First-principles data

compound, symmetry, case, theory, remark, result
"capacitor at V = 0 (film: wurtzite GaN (0001), both electrodes: TiN (111) with Ti termination)", -, "8 cation planes thick, rock-salt TiN strained to fit the film, abrupt single-domain model", PBEsol with a finer k-mesh on r2SCAN+rVV10 geometries, "the same calculation in r2SCAN+rVV10 missed its lab check; the electrode is strained by up to 6.6%; carriers spilled into the film in r2SCAN+rVV10, so barriers and fields reflect a pinned band edge, not the interface; includes any change in the interface's bonding", change in the electron barrier on polarization switching (pointing away from the electrode minus toward it) -0.59 eV
bixbyite In2O3, #206, "complex formed by a F-for-O substitution and a N-for-O substitution, charge +1, spin 1/2, about C1 symmetry, nucleus: O with 4 In at 2.11 to 2.26 Å, 2.91 Å from the atom with the most spin", DD-PBE0 on HSE06 geometries, -, isotropic ¹⁷O hyperfine coupling a -7.50 MHz; axial ¹⁷O hyperfine coupling b (A∥ = a + 2b) -7.16 MHz; quadrupole coupling eQVzz/h of ¹⁷O -2.33 MHz; net spin on the atom (in its Voronoi cell) 0.037 electrons
"AlN(0001), with NH2 on three in four of the top Al atoms and NH3 on the rest", -, "etch step *Al + *NH2 + HF(g) + HF(g) → *Al-F + HF(g) + NH3(g) (HF turning NH2 into NH3, with a second HF as the proton's relay), 1.00 nm² cell", rev-vdW-DF2//r2SCAN+rVV10, not checked against measurements; the polar slab has an unscreened field, "co-adsorption energy of both molecules before reaction (negative if bound) -0.52 eV; reaction energy (from the separated reactants to the separated products) -1.66 eV; reaction energy (from the separated reactants to the adsorbed products, before desorption) -0.42 eV"
"slab model of the orthorhombic Pca21 ZrO2 (001) surface (free-standing, 8 cation layers)", -, "polar axis c, in-plane lattice relaxed, with areas as cut, bare, faces named by its polarization as cut", r2SCAN+rVV10, "not checked against measurements; the film left that phase as it relaxed, and what it became depends on the search", mean bond length of O bound to 2 cations (at the polarization's negative face) 2.01 Å; mean Bader charge of O bound to 2 cations (at the polarization's negative face) -1.26 e; mean bond length of O bound to 3 cations (at the polarization's negative face) 2.08 Å; mean Bader charge of O bound to 3 cations (at the polarization's negative face) -1.31 e; mean bond length of O bound to 4 cations (at the polarization's negative face) 2.23 Å; mean Bader charge of O bound to 4 cations (at the polarization's negative face) -1.38 e
a free-standing (001) film of 6 cation layers cut from tetragonal (P42/nmc) Hf0.5Zr0.5O2, -, "indexed on a 3.6 × 3.6 × 5.2 Å cell, Hf and Zr in alternate planes, at -1.5% biaxial strain, bare", HSE06 on r2SCAN+rVV10 geometries, this method missed its lab check; the k-mesh can miss a band edge, "ionisation energy (from the bulk band edge, mean of both faces) 8.96 eV"
"amorphous multicomponent oxide with In, Ga and Zn cations in a mole ratio of 4:2:3", -, "96 O atoms, defect-free, quenched sample 4", r²SCAN, not checked against measurements; a learned potential made the glass, "mean initial-state O 1s binding-energy shift (of the 8 bonded to 2 In and 1 Ga, relative to the mean of all) 0.05 eV; mean initial-state O 1s binding-energy shift (of the 5 bonded to 2 In and 2 Ga, relative to the mean of all) 0.28 eV; mean initial-state O 1s binding-energy shift (of the 7 bonded to 2 In, 1 Ga and 1 Zn, relative to the mean of all) -0.03 eV; mean initial-state O 1s binding-energy shift (of the 3 bonded to 2 In and 1 Zn, relative to the mean of all) -0.54 eV; mean initial-state O 1s binding-energy shift (of the 15 bonded to 2 In and 2 Zn, relative to the mean of all) 0.02 eV; mean initial-state O 1s binding-energy shift (of the 3 bonded to 3 In, relative to the mean of all) -0.33 eV"
monoclinic HfO2, P21/c, "Ti on Hf's site, charge +1, spin 1/2, about C1 symmetry, nucleus: O with 1 Ti at 2.07 Å and 2 Hf at 2.23 to 2.27 Å, with the most spin", HSE, -, net p spin on the atom (in its PAW sphere) 0.663 electrons
GeO2 (amorphous), -, "reaction Ge-O + H2O → Ge-OH + H-O of one molecule with one Ge-O bond, at one 1.75 Å bond picked as typical, with the attacked Ge bonded to 4 O, and the leaving O to 2 Ge at an angle of 122° to the bond", r2SCAN+rVV10, this method missed its lab check on reaction energies; a learned potential made the glass; the attacked bond doesn't fully break, "reaction energy (from the free gas and the empty glass, negative if favourable) 0.08 eV"
"Pca2₁ ZrO2 with 3.12% Mn on cation sites, compensated by vacancies on 1.56% of O sites", -, "stress-free, one quasi-random Zr31MnO63 cell, uniform polarization reversal with oxygen crossing the cation planes, through Pbcm", GGA-PBEsol, the same calculation in r2SCAN+rVV10 missed its lab check; real films switch at far lower fields, intrinsic coercive field from the path's steepest slope (forward) 14.2 MV/cm; intrinsic coercive field from the path's steepest slope (backward) 14.2 MV/cm
the gas-phase reaction NbF5(PMe3) → NbF5 + PMe3, -, -, PBE0-D3(BJ), not checked against measurements, bond dissociation enthalpy at 298 K 111.5 kJ/mol; reaction entropy at 298 K and 1 bar 141 J/(mol K)
amorphous HfO2 sandwiched between TiN(001) electrodes with 5.2 additional O atoms/nm², -, O atom (bonded to 1 Ti at 1.80 Å and 2 Hf at 2.10 to 2.50 Å; 2.8 Å from the defect's centre; 1.9 Å into the amorphous HfO2 from the electrode's outer plane) at O on N's site (in the electrode's outer plane) in a stack, LAK ΔSCF on r2SCAN geometries, "atoms' shifts narrowly missed their lab check; one small model of the interface; the stack has a lower, rebuilt form", core-level O 1s binding-energy shift (relative to the same atom without the defect) 0.04 eV
"amorphous multicomponent oxide with In, Ga and Zn cations in a mole ratio of 1:1:2", -, "O atom (bonded to 1 Ga and 2 Zn; 2.70 Å from the defect) at an O vacancy (charge 0; the missing O was bonded to 1 In and 2 Zn; nearest metals In at 1.8 Å, Zn at 1.8 Å, Zn at 2.2 Å, Zn at 2.8 Å and In at 3.4 Å)", r²SCAN, such values missed their lab check; a learned potential made the glass, quadrupole coupling C_Q of ¹⁷O 4.27 MHz; field-gradient asymmetry η 0.63
cubic rocksalt (B1) Ga0.75Sc0.25N with 2.08% lanthanum substitution on the cation sublattice, -, "stress-free, one quasi-random Ga35Sc12LaN48 cell", r²SCAN, not checked against measurements, lattice constant a 4.333 Å
"Si(100)-(2×1), with one Cl on each dimer atom", -, "etch step (*Ge)(*Si)SiCl2 + Cl(g) → (*Si)SiCl3 + *Ge• (Cl• breaking the Si-Ge back bond, from the Si side; once the site has reacted with 1 Cl2; Ge in place of one of the site's Si neighbours), 1.18 nm² cell", rev-vdW-DF2//r2SCAN+rVV10, not checked against measurements; includes the strain of a crowded layer; without the halogen atom's spin-orbit coupling, adsorption energy before reaction (negative if bound) -0.56 eV; reaction energy (from the separated reactants to the product) -2.49 eV
fcc Rh Σ5 (210)[001] symmetric tilt grain boundary with Al segregant, -, 1.24 solute atoms per nm², GGA-PBEsol, the same calculation in r2SCAN missed its lab check, segregation energy from its most stable site in bulk Rh (negative if bound) (most stable site) -0.35 eV
"H2S on the GaN(10-10) surface, terminated by F on the outermost Ga and H on the outermost N, one per atom", -, "coverage 1.01 per nm², intact", HSE06-D3//r2SCAN+rVV10, not checked against measurements, adsorption energy (negative if bound) -0.55 eV
N2H4 adsorbed on amorphous Al2O3 with 7.2 F per nm², -, "coverage 0.90 per nm², intact", HSE06-D3//r2SCAN+rVV10, "not checked against measurements; one small patch, and a learned potential made the glass; the surface is metastable, as it has a lower form", adsorption energy (negative if bound) -1.84 eV
4H-SiC, -, "Ga-for-Si substitution, 4H polytype, charge 0, spin 1/2, on the hexagonal site of Si, about C1 symmetry, nucleus: C with 4 Si at 1.89 to 1.90 Å, 6.05 Å from the atom with the most spin", HSE, -, isotropic ¹³C hyperfine coupling a 5.92 MHz; axial ¹³C hyperfine coupling b (A∥ = a + 2b) 7.53 MHz; net spin on the atom (in its Voronoi cell) 0.066 electrons; net s spin on the atom (in its PAW sphere) 0.002 electrons; net p spin on the atom (in its PAW sphere) 0.042 electrons
diamond (C), -, "C vacancy, charge -2, spin 1, about C3v symmetry, nucleus: C with 4 C at 1.53 to 1.55 Å, 2.44 Å from the atom with the most spin, mean of 3 alike", r2SCAN on HSE06 geometries, -, net spin on the atom (in its Voronoi cell) 0.028 electrons
low-density amorphous SiO2, -, one CO2 molecule, r2SCAN+rVV10, not checked against measurements; the glass is a bond-switching model, "solution energy at the lowest site (from the free gas, negative if bound, median over 5 cells) -0.45 eV; solution energy at the lowest site with zero-point energy (from the free gas, negative if bound, median over 5 cells) -0.43 eV"
"amorphous Si3N4, surface groups: 4.3 NH2/nm² + 4.3 NH/nm²", -, "HfCl4 adsorbed on a full inhibitor layer of methanesulfonic acid (bound by MeSO3H + NH2* → CH3SO3* + NH3; 3.4 per nm²), less one molecule per cell,, 1.16 nm² cell", r2SCAN+rVV10, a better pose may have been missed; one patch of a glass that a learned potential made; the slab has a lower form, shortest distance from the molecule's Cl to the surface's H 2.57 Å; shortest distance from the molecule's Hf to an inhibitor's O 2.22 Å; height of the precursor's Hf above the undisturbed layer's top heavy atom 0.7 Å; net Bader charge of the adsorbed molecule -0.04 e
Si dangling bond with two Ge back bonds and one O back bond near the interface between a HfO2/SiO2 stack and Si0.75Ge0.25(001) strained to the Si lattice constant, -, "0.4 Å into the Si0.75Ge0.25 from interface 4, the lower (001) face of Si0.75Ge0.25 against SiO2, total charge -1, reaction: Si-H → H in one of that atom's back bonds", r²SCAN, "one path at one site in one model; only H's modes are counted, with one too many at the saddle; the same calculation in HSE06 missed its lab check", zero-point correction to the forward barrier (with hydrogen) -0.041 eV; zero-point correction to the forward barrier (with deuterium) -0.029 eV; zero-point correction to the reverse barrier (with hydrogen) -0.005 eV; zero-point correction to the reverse barrier (with deuterium) -0.003 eV; zero-point correction to the reaction energy (with hydrogen) -0.037 eV; zero-point correction to the reaction energy (with deuterium) -0.026 eV
gaseous YMe2(OH), -, name: hydroxodimethylyttrium, ωB97M-V//ωB97X-D3(BJ), -, change in the cation's energy on relaxing from the neutral's geometry -0.69 eV; change in the anion's energy on relaxing from the neutral's geometry -0.18 eV
yttrium- and gallium-doped Pca2_1 Hf0.5Zr0.5O2 with the two dopants on 3.12% and 3.12% of the cation sites respectively and 1.56% of the O sites vacant for charge compensation, -, "stress-free, one quasi-random Hf15Zr15YGaO63 cell, uniform polarization reversal through the tetragonal structure", r2SCAN+rVV10, -, mean travel of the anions relative to the cations 0.515 Å; effective charge of an anion over its travel -1.97 e
otherwise Cl-covered Si(001)-2×1, -, "reaction Cl* + H* → HCl(g) (recombinative desorption) at the two atoms of one dimer (Ge-Cl and Ge-H), 2.36 nm² cell", ωB97M-V//r2SCAN+rVV10, r2SCAN+rVV10 missed its lab check on barriers, "activation barrier 1.92 eV; reverse barrier (from the adsorbed products) 0.27 eV; overall barrier (largest rise from any state to a later one, desorption included) 2.17 eV"
amorphous InGaZnO4 with a low mass density of 5.53 g cm⁻³, -, "Zn atom (bonded to 4 O; 3.95 Å from the defect) at an O vacancy holding one H (charge -1; as H on metal; the missing O was bonded to 2 In and 1 Zn; nearest metals In at 2.0 Å, In at 2.1 Å, Zn at 2.7 Å, Zn at 3.5 Å and In at 3.6 Å)", r²SCAN, "not checked against measurements; a learned potential made the glass; it may ionize in a larger cell; metals trap two of the electrons, and in HSE06 such forms are almost never as stable as charge +1; without the cell's charged background, about 0.2 eV higher per unit of positive charge; with the core hole its sign may differ", initial-state Zn 1s binding-energy shift (relative to its element's mean in the defect-free film) 0.10 eV; initial-state Zn 1s binding-energy shift (relative to the same atom without the defect) -0.08 eV
In-Zn-O in the amorphous phase (In:Zn at. ratio 2:1), -, "O atom (bonded to 3 In and 1 Zn; 3.62 Å from the defect) at an O vacancy holding one H (charge -1; as H on metal; the missing O was bonded to 3 In; nearest metals In at 1.5 Å, In at 2.1 Å, In at 2.4 Å, Zn at 2.4 Å and In at 3.6 Å)", r²SCAN, "not checked against measurements; a learned potential made the glass; it may ionize in a larger cell; metals trap two of the electrons, and in HSE06 such forms are almost never as stable as charge +1; includes a lasting rearrangement of the glass; without the cell's charged background, about 0.2 eV higher per unit of positive charge; with the core hole its sign may differ", initial-state O 1s binding-energy shift (relative to its element's mean in the defect-free film) 0.54 eV; initial-state O 1s binding-energy shift (relative to the same atom without the defect) -0.25 eV
"MoOCl4(ads) → MoCl4(ads) + O(ads) on MoSi2(112) (tetragonal, Si termination, Mo precoverage 19.4 nm⁻²)", -, 1.24 nm² cell, harmonic transition-state theory on rev-vdW-DF2, "this method missed its lab check on clean surfaces' barriers; the surface itself rearranges; the layer rearranges into a lower form than its reference; an adsorbed state may be short-lived; it may split as it lands; the barrier may be far too high, as the path may not begin at the reactant's lowest pose; only an estimate, as no saddle converged; may be too fast, as any rise to the separated fragments isn't counted", log10 of the forward rate constant in s⁻¹ (200 °C) 8.8; log10 of the forward rate constant in s⁻¹ (300 °C) 9.5; log10 of the forward rate constant in s⁻¹ (400 °C) 10.0
gaseous AsClBr, -, name: bromochloroarsenic, binary-encounter-Bethe (BEB) theory on Hartree-Fock orbitals with an ωB97M-V threshold, not checked against measurements, "electron-impact ionization rate coefficient (Maxwellian electrons, kT = 2 eV) 3.7e-16 m³/s; electron-impact ionization rate coefficient (Maxwellian electrons, kT = 3 eV) 2.8e-15 m³/s; electron-impact ionization rate coefficient (Maxwellian electrons, kT = 5 eV) 1.7e-14 m³/s; electron-impact ionization rate coefficient (Maxwellian electrons, kT = 10 eV) 8.4e-14 m³/s"
Pd3Tl2Se2, R-3m, r2SCAN structure, LAK, -, mean Fermi velocity 4.08 ×10⁵ m/s
pseudomorphic Ta on bare TiN(100), -, 3 monolayers, r2SCAN+rVV10, -, work function 4.59 eV; shortest distance from the first layer to substrate N 2.09 Å; magnitude of the top layer's Hirshfeld spin moment per atom 0.00 μB; top layer's d-band centre relative to the Fermi level 0.86 eV
clean Pt(111) surface, -, "one impact of a neutral 4 eV Xe atom, incident at 45° from the normal, on a line that passes 0.44 Å from Pt at the top and 1.89 Å from Pt at the top, slab at 0 K, depths below the host's highest atom, negative above it", r2SCAN molecular dynamics, "one trajectory, not a mean", gain in potential energy (at 167.4 fs) 1.42 eV; gain in potential energy (at 173.4 fs) 1.38 eV; gain in potential energy (at 245.4 fs) 0.90 eV; gain in potential energy (at 281.4 fs) 0.86 eV; gain in potential energy (at 317.4 fs) 0.69 eV; gain in potential energy (at 389.4 fs) 0.42 eV